Computed values

Formula & Symmetry & System & Theory & Remark & Result \\
\hline
trigonal CoAgGa & #156 & spins ferromagnetic & GGA-PBE & - & D(E) averaged from about 0.4 eV below to about 0.4 eV above E$_{F}$ 0.852 states/eV per atom; spin polarisation of the electronic states near the Fermi level -51.37 %; highest spin moment of any atom 1.235 μ_B \\
monoclinic Ti$_{2}$RuNiSi$_{2}$ & #11 & - & WC & - & D(E) averaged from about 0.4 eV below to about 0.4 eV above E$_{F}$ 0.708 states/eV per atom \\
trigonal MoReS$_{4}$ & #164 & at 4 GPa & LDA & doubtful & D(E) averaged from about 0.4 eV below to about 0.4 eV above E$_{F}$ 0.431 states/eV per atom \\
orthorhombic WGeSi & #72 & - & GGA-PBEsol & - & D(E) averaged from about 0.4 eV below to about 0.4 eV above E$_{F}$ 0.199 states/eV per atom \\